TASK on r²SCAN+rVV10 geometries run on 2H-MoSe2 (P63/mmc) with Te on 2.08% of the Se sites (6.7×10²⁰ cm⁻³), bulk layered crystal, periodic array of neutral dopants, at the undoped r2SCAN+rVV10 lattice, no spin-orbit coupling (remark: not checked against measurements) finished: calculated host bandgap before doping = 1.223 eV, calculated gap between occupied and unoccupied bands of the doped supercell at the sampled k-points = 1.202 eV
r²SCAN+rVV10 run on adsorbate-free InP(110), reaction AsH2C(CH3)3(g) → AsH2* + C(CH3)3* (dissociative adsorption; AsH2 goes to the In atom and C(CH3)3 to the P atom) at two bonded surface atoms (bare In and bare P), 1.47 nm² cell finished: As-In internuclear distance across the new bond in the optimized product structure = 2.64 angstrom, C-P internuclear distance across the new bond in the optimized product structure = 1.91 angstrom
B3LYP-D4/C-PCM run on the second transition state in the aqueous cleavage of the Ge-O bond of GeF3-OSi(OH)3 (a cluster model of a silicate of Ge) by water, 3 further explicit waters, in pure water, associative path; at this point: Ge-O forms finished: Ge-O bond distance (bond to the leaving group) = 1.771 angstrom, absolute value of the imaginary frequency = 118 cm⁻¹, forming Ge–O bond distance = 3.135 angstrom, angle between the forming bond and the leaving-group bond = 81 deg
DD-PBE0 on HSE06 geometries run on monoclinic ZrO2 (space group P21/c), Os on Zr's site, charge +2, spin 1, about C1 symmetry finished: total spin-up minus spin-down population of the O atoms = 0.65 electrons, total spin-up minus spin-down population of the Os atoms = 1.33 electrons, total spin-up minus spin-down population of the Zr atoms = 0.02 electrons
rev-vdW-DF2 on r²SCAN+rVV10 geometries run on one Cr atom on free-standing pristine graphene, at 2% biaxial tension (remark: not checked against measurements; assumes that the spin changes freely) finished: through-sheet diffusion barrier from where the atom lands = 7.00 eV
RPBE on rescaled rev-vdW-DF2 geometries run on W in place of one Si atom 0.7 Å below the Si/Ti-terminated TiSi(210) surface, axes b < c < a (remark: the same calculation in rev-vdW-DF2 missed its lab check on pure metals) finished: energy to replace one silicon atom with tungsten using the elemental solids as reservoirs = 2.99 eV, E_segr from a like site at 5.0 Å depth to this site (negative if exothermic) = -0.12 eV
r2SCAN meta-GGA run on O-vacancy center plus extra F in the near-interface region of the HfO₂/Si(001) structure, 1.1 Å into the amorphous HfO2 from interface 1, the upper (001) face of Si against HfO2 (remark: one site in one model; shallow levels aren't counted; includes a wider rearrangement of the stack) finished: equilibrium charge state at EF = E_VBM of Si = 1 e, stable charge state with the Fermi level at the conduction band minimum of Si = -1 e
RPBE ΔSCF on r²SCAN+rVV10 geometries run on adsorbate-free Co (0001) facet, C atom (in CH2O; bonded to 2 H and O, and to Co of the surface) of the adsorbed product of the step OMe* → H2C=O* + H* (earlier: OMe is adsorbed alone), coverage 1.19 per nm² (remark: not checked against measurements; the product may have lower forms) finished: core-level C 1s binding-energy shift (relative to C bonded to 3 H and O in gaseous MeOH, after adding the adsorbate-free surface's work function) = -3.06 eV
r²SCAN+rVV10//rev-vdW-DF2 run on AlH(CH3)2 adsorbed on Al-terminated Al3Ta(110) precovered with 17.2 F per nm², 1.4 nm² cell (remark: the same calculation in rev-vdW-DF2 missed its lab check on clean surfaces; the surface itself rearranges; an adsorbed state may be short-lived; it may split as it lands; the layer has a lower arrangement that the search missed; may include a further rebuilding of the surface; the layer is metastable) finished: adsorbate binding energy (negative = attractive) = -0.55 eV
LAK on r²SCAN geometries run on non-crystalline In–Ga–Zn oxide with [In]:[Ga]:[Zn] = 3:2:1, O atom (bonded to 2 In and 1 Ga; 2.73 Å from the defect) at interstitial H (charge +1; as a hydroxyl; nearest metals Zn at 2.3 Å, Ga at 2.4 Å, In at 2.6 Å, Ga at 3.0 Å and In at 3.0 Å) (remark: such values missed their lab check; a learned potential made the glass) finished: ¹⁷O quadrupolar coupling constant C_Q = -3.50 MHz
HSE06 hybrid DFT run on 2H-molybdenum diselenide, Fe at an interstitial site finished: shortest Fe–Se bond length, q = +2 = 2.55 angstrom, shortest Fe–Se bond length, q = +1 = 2.29 angstrom, shortest Fe–Se bond length, q = 0 = 2.30 angstrom, shortest Fe–Se bond length, q = -1 = 2.31 angstrom
DFT-LDA run on cubic zinc-blende GaN with 12.5% of the cations substituted by Mg and 12.5% by Ge, stress-free, one quasi-random Ga36Mg6Ge6N48 cell (remark: not checked against measurements) finished: ΔE vs. wurtzite (B4) = -12.8 meV per formula unit
r2SCAN meta-GGA run on gallium antimonide (GaSb), missing Ga atom, in its lowest form at each charge (remark: the spin is unsure; not checked against measurements) finished: charge-state transition level (-2/-1) referenced to the VBM = 0.16 eV, pressure coefficient of ε(-1/-2) − EV = 4 meV/GPa, linear pressure coefficient of E_CBM − ε(-1/-2) = 138 meV/GPa
PBEsol on r²SCAN geometries run on Na on Nb's site in amorphous Ni60Nb40, mean over sites (remark: not checked against measurements; a learned potential made the glass; only 2 sites gave a value) finished: E_f of the substitutional defect relative to bulk Na and bulk Nb = 2.31 eV
r2SCAN meta-GGA run on monoclinic hafnia (space group P2₁/c), substitutional Si impurity at the Hf site adjacent to a substitutional W impurity at the Hf site, in its lowest form at each charge (remark: not checked against measurements) finished: charge-state transition level (+1/+2) referenced to the VBM = 2.56 eV, pressure coefficient of ε(+2/+1) − EV = 14 meV/GPa, linear pressure coefficient of E_CBM − ε(+2/+1) = -9 meV/GPa
harmonic transition-state theory on rev-vdW-DF2 run on Si₃H₈* + Cl* → SiH₃SiH₂SiH₂* + HCl* on Si-terminated TaSi₂(101̄2) with a Cl precoverage of 7.9 per nm², 1.53 nm² cell (remark: this method missed its lab check on clean surfaces' barriers; the surface itself rearranges; the layer rearranges into a lower form than its reference; an adsorbed state may be short-lived; it may split as it lands; the layer has a lower arrangement that the search missed; the barrier may be too high, as the path starts above the reactants' lowest state; the layer rearranges into a higher form than its reference, and a lower one may exist; may include a further rebuilding of the surface; may be too fast, as any rise to the separated fragments isn't counted) finished: log10 of the forward rate constant in site⁻¹ s⁻¹ at 200 °C and unit coverages = -11.4, log10 of the forward rate constant in site⁻¹ s⁻¹ at 300 °C and unit coverages = -7.4, log10 of the forward rate constant in site⁻¹ s⁻¹ at 400 °C and unit coverages = -4.6
r²SCAN+rVV10//rev-vdW-DF2 run on the reaction Ru(C6H6)(chd)* → Ru(cyclo[CH2CHCHCHCHCH])(C6H6)* + H* on Al-terminated RuAl(100) precovered with 1.2 chd per nm², 1.61 nm² cell, chd: 1,3-cyclohexadiene (remark: the same calculation in rev-vdW-DF2 missed its lab check on clean surfaces' barriers) finished: ETS − EIS, with the adsorbed reactant as initial state = 1.65 eV, energy of the activated complex relative to the reactant in the gas phase = 0.82 eV, ΔETS relative to the clean surface (gas-phase reference for both) = 0.51 eV
r2SCAN meta-GGA run on amorphous In-Zn oxide (In:Zn = 1:5), O atom (bonded to 1 In and 3 Zn; 2.93 Å from the defect) at interstitial H (charge -1; as H on metal; nearest metals Zn at 1.6 Å, In at 1.9 Å, Zn at 2.2 Å, Zn at 3.1 Å and In at 3.2 Å) (remark: not checked against measurements; a learned potential made the glass; usually not the lowest form at this charge; includes a lasting rearrangement of the glass; without the cell's charged background, about 0.2 eV higher per unit of positive charge; with the core hole its sign may differ) finished: O 1s BE shift (initial state only) vs. mean O BE of the defect-free film = -0.29 eV, initial-state O 1s core-level binding energy shift relative to the same atom in the defect-free structure = -0.28 eV
r²SCAN+rVV10 run on AlN(101̄0) with OH singly capping each uppermost Al and H singly capping each uppermost N, 4.3 OH per nm² of which are substituted by Br, reaction OH(surface) + 1/2 Br2(g) → Br(surface) + 1/2 O2(g) + 1/2 H2(g), 0.93 nm² cell (remark: not checked against measurements; the starting surface has a lower form) finished: mean energy change of the reaction on going from zero to this coverage = 1.96 eV
r²SCAN on HSE06 geometries run on 3C-silicon carbide, substitutional Fe impurity at the Si site, 3C polytype, charge +2, spin 1, about Td symmetry, nucleus: Si with 4 C at 1.88 to 1.90 Å, 6.17 Å from the atom with the most spin, mean of 12 alike (remark: may be spin-contaminated) finished: spin-up minus spin-down electron count in the atom's Voronoi cell = 0.000 electrons
r²SCAN + T-matrix run on diamond cubic Si (space group Fd-3m), Mn on Si's site, neutral, 3 unpaired electrons (remark: not checked against measurements; leaves out scattering by the defect's spin or reorientation; rough, as its electronic state depends on the k-points; sensitive to a small gap between the defect's levels) finished: lowest resonant phonon-scattering frequency, sharp or broad, from the scattering phase shifts = 1.6 THz
harmonic transition-state theory on RPBE//rev-vdW-DF2 run on reaction Ti(CH3)2Cp2* + H* → Ti(CH3)2(Cp)* + CpH* on N/Ti-terminated TiN(100) (remark: only an estimate, as no saddle converged) finished: log10 of the forward rate constant in site⁻¹ s⁻¹ at 200 °C and unit coverages = -13.9, log10 of the forward rate constant in site⁻¹ s⁻¹ at 300 °C and unit coverages = -9.3, log10 of the forward rate constant in site⁻¹ s⁻¹ at 400 °C and unit coverages = -6.0, log10 of the backward rate constant in site⁻¹ s⁻¹ at 300 °C and unit coverages = -8.1
LAK on r²SCAN geometries run on amorphous indium-zinc oxide (1:1 In:Zn), O atom (bonded to 3 In and 1 Zn; 3.06 Å from the defect) at interstitial H (charge -1; as H on metal; nearest metals Zn at 1.6 Å, In at 1.9 Å, Zn at 2.2 Å, In at 3.2 Å and In at 3.2 Å) (remark: such values missed their lab check; a learned potential made the glass; usually not the lowest form at this charge) finished: ¹⁷O quadrupolar coupling constant C_Q = -1.80 MHz
r²SCAN+rVV10 on rev-vdW-DF2 geometries run on Mo(110) (clean surface), ordered monolayer of the carboxylic acid C7H5F9O2 (R-COOH → RCOO* + ½ H2, R = 1H,1H,2H,2H-perfluorohexyl) (remark: this kind of calculation missed its lab check; at one density or more, a carboxylate has bent over, and binds through its carbon too) finished: packing density with the lowest energy per molecule among 2.38, 2.86 and 3.58 = 3.58 molecules/nm²